Ca2NiAu (space group Amm2); r²SCAN; shear modulus 25 GPa; Young's modulus 63 GPa
Lu5Y6AgO18 (space group Cm); r²SCAN; shear modulus 63 GPa; Young's modulus 165 GPa
LaBi6SbS12 (space group P21/m); r²SCAN+rVV10; shear modulus 20 GPa; Young's modulus 51 GPa
Mn(H2PO3)(H2PO2) (space group Cc); r²SCAN+U+rVV10; shear modulus 7 GPa; Young's modulus 20 GPa
Si3N4 (space group C2/m); r²SCAN; shear modulus 77 GPa; Young's modulus 185 GPa; vs measured: Si3N4 (P63/m): shear modulus 120 GPa (ceramic, 298 K, hot-pressed with MgO sintering aid), Young's modulus 303 GPa (ceramic, 300 to 1260 K, hot-pressed, mean over range)
TaWSi (space group Fmmm); r²SCAN; shear modulus 124 GPa; Young's modulus 322 GPa
La3B3N (space group P-1); PBEsol; shear modulus 44 GPa; Young's modulus 110 GPa
Al4SnO8 (space group C2/m); r²SCAN; shear modulus 77 GPa; Young's modulus 200 GPa
SrNiCu (space group P-3m1); r²SCAN+rVV10; shear modulus 7 GPa; Young's modulus 19 GPa
CuScI4 (space group C2/m); r²SCAN+D4; shear modulus 10 GPa; Young's modulus 25 GPa
ZnAl3SnAs5 (space group C222); r²SCAN; shear modulus 40 GPa; Young's modulus 100 GPa
MoNi10B3 (space group Fm-3m); r²SCAN; shear modulus 93 GPa; Young's modulus 249 GPa
MgSn2Sb2 (space group Cmc21); r²SCAN+rVV10; shear modulus 15 GPa; Young's modulus 39 GPa
La2Mo3O12 (space group P-421m); r²SCAN; shear modulus 22 GPa; Young's modulus 58 GPa
GeSb7 (space group Pm); r²SCAN; shear modulus 19 GPa; Young's modulus 47 GPa
BiSbO2S (space group P21); r²SCAN; shear modulus 12 GPa; Young's modulus 29 GPa
Ba2AgP (space group R-3m); r²SCAN; shear modulus 13 GPa; Young's modulus 32 GPa
bismuth orthoborate (space group P212121); r²SCAN; shear modulus 29 GPa; Young's modulus 75 GPa
Ni6CdZnB4 (space group C2/m); r²SCAN; shear modulus 80 GPa; Young's modulus 210 GPa
Ir2Ga (space group Pm); r²SCAN; shear modulus 118 GPa; Young's modulus 310 GPa
beta-silver telluride (space group P21/c); r²SCAN+rVV10; shear modulus 16 GPa; Young's modulus 41 GPa
LuMo3 (space group P4/nmm); r²SCAN; shear modulus 73 GPa; Young's modulus 185 GPa
LiMgCuAl (space group I-4m2); r²SCAN; shear modulus 53 GPa; Young's modulus 128 GPa
Ba3Cu2O5 (space group Immm); r²SCAN; shear modulus 47 GPa; Young's modulus 120 GPa
RhPd2Au3Be4 (space group Amm2); r²SCAN; shear modulus 66 GPa; Young's modulus 175 GPa
Lu4HfGe3O14 (space group R-3m); r²SCAN; shear modulus 120 GPa; Young's modulus 304 GPa
Lu2HfSnS6 (space group Fdd2); r²SCAN+rVV10; shear modulus 33 GPa; Young's modulus 83 GPa
Ti2WRe (space group Fm-3m); r²SCAN; shear modulus 42 GPa; Young's modulus 120 GPa
HgF2·H2O (space group P21/c); r²SCAN+rVV10; shear modulus 13 GPa; Young's modulus 35 GPa
KBa7Ni9Ru3Zn4GeAs15 (space group Pmm2); r²SCAN; shear modulus 29 GPa; Young's modulus 76 GPa
CsW2ReTe3 (space group P21/m); r²SCAN+rVV10; shear modulus 19 GPa; Young's modulus 47 GPa
pyrochlore Y2V2O7; r²SCAN+U; shear modulus 97 GPa; Young's modulus 253 GPa